DFT results

Li$_{2}$BaSe$_{2}$ in I4/mmm; DFT-PBEsol (remark: doubtful); m$_{e}$*: 0.46 m_0
LaAgOS (lanthanum silver oxysulfide) in I$\bar{4}$m2, keeping the YAgOS lattice; DFT-PBE; average nearest-neighbor distance ⟨d$_{NN}$⟩: 2.507 Å; average La-site bond length (first coordination sphere): 2.619 Å
Al$_{2}$GaScN$_{4}$ in P3m1; WC; calculated direct band gap: 2.907 eV
Li2GeMoO6 in R-3, at 4 GPa; rSCAN; calculated E$_{gap}$: 2.66 eV
MoTe$_{2}$ (molybdenum(IV) telluride), two-dimensional (2D) nanosheet, +1.5% in-plane uniaxial strain perpendicular to the shortest lattice vector; DFT-PBE; cell parameter a: 3.410 Å; lattice parameter b: 6.457 Å; average nearest-neighbor distance ⟨d$_{NN}$⟩: 2.739 Å; thickness between the outermost atoms: 4.113 Å; minimum first-shell coordination distance d$_{min}$ of Mo: 2.697 Å; first-shell Mo bond distance (max.): 2.921 Å
ReMgSr$_{2}$O$_{6}$ in Fm$\bar{3}$m; DFT-PBE; heat of formation: -2.46 eV per atom
Mg3ZnO4 in Cmmm; rigid-ion Morse (force field); relative total energy (P21/m phase taken as zero): 0.36 meV atom⁻¹
Ta3SeI7 in P63mc, at 8 GPa; TASK; calculated direct band gap: 0.989 eV
CdI2-type palladium ditelluride, pressurized to 3 GPa; DFT-PBEsol; DOS near E$_{F}$ (about ±0.2 eV): 0.484 states/eV per atom
AlBNP in P$\bar{6}$m2, keeping the GaBNP lattice; rVV10; reciprocal of the direction-averaged inverse hole effective mass: 0.253 m_0
AgP2 in P21/c, +2% biaxial strain in the (001) plane; PBEsol+D3; reciprocal of the direction-averaged inverse hole effective mass: 0.273 m_0
Pb$_{4}$SSe$_{3}$ in Pmmm; DFT-HSE06; calculated direct band gap: 0.800 eV
TaAgP$_{2}$ in R$\bar{3}$m; vdW-DF-C09; cell volume per atom: 16.8 Å3/atom
cubic Laves phase Ir$_{2}$Y, biaxial ε$_{∥}$ = +1%, (001) plane; DFT-PBEsol; density: 14.81 g/cm3; average nearest-neighbor distance ⟨d$_{NN}$⟩: 2.794 Å; minimum first-shell coordination distance d$_{min}$ of Ir: 2.649 Å; first-shell Ir bond distance (max.): 2.676 Å; strain along the (001) plane normal: -1.043 %
CaZrCd4Sb4 in P2/m, -1.5% biaxial strain in the (001) plane, other dimensions held; DFT-PBEsol; strain energy: 5.529 meV atom⁻¹; mean biaxial stress (tension positive): -2.106 GPa
Mg2SiO4 in Fd-3m, -2% biaxial strain in the (001) plane; DFT-PBE; m$_{e}$*: 0.39 m_0